Simulation summary

A surface O atom (bonded to Si, and to Si of the adsorbate; 0.1 Å above the adsorbate-free surface's top heavy atom) beside the adsorbed product of the step O-SiH(NMe2)2* + NH3 → O-SiH(NH2)(NMe2)* + HNMe2 (earlier: SiH(NMe2)3 binds at O-H and loses NMe2 as HNMe2) on (101)-oriented α-cristobalite SiO2 with a single-silanol surface concentration of 4.9 × 10¹⁴ cm⁻² (adsorbed at a surface density of 0.61 × 10¹⁴ per cm²) was studied in PBEsol ΔSCF on r²SCAN+rVV10 geometries (remark: its lab check passed, but had no case like this; the product may have lower forms), where its E_B(O 1s) (adsorbate-free surface E_vac = 0, calibrated to one experimental line) equals 537.97 eV and its XPS chemical shift of O 1s from the substrate component equals 0.03 eV.
A surface O atom (bonded to Hf, and to Hf of the adsorbate; accepting an H bond from O; level with the adsorbate-free surface's top heavy atom) beside the adsorbed product of the step O-Hf(NMe2)3* + O → O-Hf(NMe2)2(NMeCH2)* + OH (earlier: Hf(NMe2)4 binds at O-H and loses NMe2 as HNMe2) on hydroxylated (-111) surface of monoclinic HfO2 with 2.3 terminal and 2.3 bridging OH groups per nm² (adsorbed at a surface density of 0.76 × 10¹⁴ per cm²) was studied in r²SCAN ΔSCF on r²SCAN+rVV10 geometries (remark: its lab check passed, but had no case like this; the product may have lower forms), where its E_B(O 1s) (adsorbate-free surface E_vac = 0, calibrated to one experimental line) equals 534.91 eV, its XPS chemical shift of O 1s from the substrate component equals -0.29 eV, its O 1s initial-state shift vs. the substrate line equals -0.30 eV and its final-state component of the O 1s CLS (referenced to the substrate line) equals 0.01 eV.